Computed values

* GaInNa3Tl (space group Imm2, No. 44): r2SCAN crystal density 5.40 g/cm3, E_coh per atom 1.92 eV atom⁻¹, density of states at the Fermi energy 0.19 per eV per atom
* Au3K2 (space group Immm, No. 71): r2SCAN crystal density 8.22 g/cm3, decomposition energy (negative if stable) -47 meV per atom, E_coh per atom 2.76 eV atom⁻¹, density of states at the Fermi energy 0.21 per eV per atom
* HoOs2Si2 (space group I4/mmm, No. 139): PBE crystal density 11.93 g/cm3, decomposition energy (negative if stable) -88 meV per atom, density of states at the Fermi energy 0.55 per eV per atom
* Cl7Fe2 (space group P-31m, No. 162): r²SCAN+rVV10 crystal density 2.48 g/cm3, decomposition energy (negative if stable) 158 meV per atom, E_coh per atom 3.01 eV atom⁻¹
* F7MnNp (space group Imma, No. 74): r²SCAN+U crystal density 4.15 g/cm3, density of states at the Fermi energy 0.61 per eV per atom
* B2BeO4 (space group I-42d, No. 122): PBE crystal density 3.35 g/cm3, decomposition energy (negative if stable) 113 meV per atom, E_coh per atom 6.46 eV atom⁻¹
* Bi2K2LiY (space group Ibam, No. 72): r²SCAN+rVV10 crystal density 4.54 g/cm3, decomposition energy (negative if stable) 23 meV per atom, E_coh per atom 2.89 eV atom⁻¹
* MnO3Sc (space group R3, No. 146): r²SCAN+U crystal density 4.51 g/cm3 [expt.: MnO3Sc (hexagonal, LuMnO3 type, P63cm): density 4.48 g/cm³ (X-ray)]
* ZrTa2V6 (space group P-3m1): PBE crystal density 8.97 g/cm3, E_coh per atom 6.14 eV atom⁻¹, density of states at the Fermi energy 1.59 per eV per atom
* Ag2F11Li4 (space group P1, No. 1): r2SCAN crystal density 3.71 g/cm3, E_coh per atom 3.31 eV atom⁻¹
* GeK2O6Te (space group R3, No. 146): r2SCAN crystal density 4.37 g/cm3, decomposition energy (negative if stable) -11 meV per atom, E_coh per atom 4.14 eV atom⁻¹
* BiSnS2 (space group R-3m): r2SCAN crystal density 6.56 g/cm3, decomposition energy (negative if stable) 210 meV per atom, E_coh per atom 3.07 eV atom⁻¹, density of states at the Fermi energy 0.42 per eV per atom